Simulation summary

[r2SCAN+U] Ca1 F6 Li1 Mo1 [P4_2nm, no. 102]: spontaneous magnetization = 0.29 T
[DFT (r2SCAN)] Co3 Fe1 S8 [R-3, no. 148]: spontaneous magnetization = 0.21 T, Fermi-level spin polarization = 100 %
[r2SCAN+U] Ba2Co2F11 [P32]: spontaneous magnetization = 0.050 T
[r2SCAN+rVV10] Mn1 S2 Se4 V2 [R3m, no. 160]: spontaneous magnetization = 0.20 T, Fermi-level spin polarization = 78 %
[r2SCAN+U] Al1 Cr2 O6 V1 [R3, no. 146]: spontaneous magnetization = 0.24 T
[DFT (r2SCAN)] MnCoNi14 [Amm2]: spontaneous magnetization = 1.05 T, Fermi-level spin polarization = -72 %
[DFT (r2SCAN)] Hf1 In1 N1 Y2 [P4/mmm, no. 123]: spontaneous magnetization = 0.091 T, Fermi-level spin polarization = 15 %
[r2SCAN+U] I6 In2 Np1 Rb1 [R3, no. 146]: spontaneous magnetization = 0.094 T